Calculated properties

MnMg₃Se₄ in P4̄3m | HSE06, on the structure from r²SCAN+rVV10 | ε∞ 4.49
BaGeS₃ in P2₁/c | DFT-r2SCAN | ε∞ 4.78 | min ω_opt(Γ) 24 cm⁻¹ | highest Γ-point phonon frequency including LO–TO splitting 450 cm⁻¹
ZrSnO4 in Cmmm | DFT-r2SCAN | ε∞ 4.32 | min ω_opt(Γ) 124 cm⁻¹ | highest Γ-point phonon frequency including LO–TO splitting 765 cm⁻¹ | mean polar phonon frequency 266 cm⁻¹
ZnCuAgSiTe₄ in I4̄ | DFT-r2SCAN | ε∞ 10.72
Ag2S3 in Fdd2 | HSEsol | ε∞ 5.74 | min ω_opt(Γ) 12 cm⁻¹ | highest Γ-point phonon frequency including LO–TO splitting 489 cm⁻¹
YLiSiO₄ in P2₁/c | DFT-HSE06 | ε∞ 2.89 | min ω_opt(Γ) 86 cm⁻¹ | highest Γ-point phonon frequency including LO–TO splitting 1044 cm⁻¹
ZnNa₂SiO₄ in Pc | DFT-r2SCAN | ε∞ 2.64 | min ω_opt(Γ) 100 cm⁻¹ | highest Γ-point phonon frequency including LO–TO splitting 988 cm⁻¹ | lowest polar transverse optical phonon frequency ωTO 194 cm⁻¹ | static birefringence Δn(0) 0.24
stannite-type GaZn₂CuS₄ | r²SCANh | ε∞ 5.82 | min ω_opt(Γ) 88 cm⁻¹ | highest Γ-point phonon frequency including LO–TO splitting 386 cm⁻¹
Rh₂O₃ in R3̄c | DFT-PBEsol | ε∞ 19.60 | min ω_opt(Γ) 200 cm⁻¹ | highest Γ-point phonon frequency including LO–TO splitting 630 cm⁻¹ | Reststrahlen band width (Re ε < 0) within 770–1250 cm⁻¹ 0 cm⁻¹
Ba2MnO3 in C2/c | HSE06, on the structure from r²SCAN+U | ε∞ 4.01
Y9AlGe3S21 in R3 | DFT-r2SCAN | ε∞ 6.64 | min ω_opt(Γ) 48 cm⁻¹ | highest Γ-point phonon frequency including LO–TO splitting 435 cm⁻¹ | mean polar phonon frequency 175 cm⁻¹
Zn₂SrO₃ in Cmc2₁ | r²SCAN0 | ε∞ 3.30 | min ω_opt(Γ) 86 cm⁻¹ | highest Γ-point phonon frequency including LO–TO splitting 606 cm⁻¹